DFT results

HSE06 run on alpha-quartz silica (P3_221), S dopant on an O site complexed with a vacancy on the O sublattice, charge -1, spin 1/2, about C1 symmetry, nucleus: S with 2 Si at 2.07 to 2.15 Å, part of the defect, 2.15 Å from the atom with the most spin (remark: a lower, rearranged state exists; the isotropic part lacks core polarization) finished: smallest-magnitude principal value of the ³³S hyperfine tensor = -1.32 MHz, sulfur-33 hyperfine interaction principal value of second-largest magnitude = -4.20 MHz, largest-magnitude principal value of the ³³S hyperfine tensor = -4.73 MHz
HSE06 run on 4H-silicon carbide, S dopant on a C site complexed with an interstitial N atom, 4H polytype, charge 0, spin 1/2, on the hexagonal site of C, about C1 symmetry, nucleus: S with 1 N at 1.59 Å and 3 Si at 2.07 to 2.37 Å, part of the defect, 2.14 Å from the atom with the most spin (remark: this charge is never the stable one; the isotropic part lacks core polarization) finished: smallest-magnitude principal value of the ³³S hyperfine tensor = 31.6 MHz, sulfur-33 hyperfine interaction principal value of second-largest magnitude = 33.2 MHz, largest-magnitude principal value of the ³³S hyperfine tensor = 38.8 MHz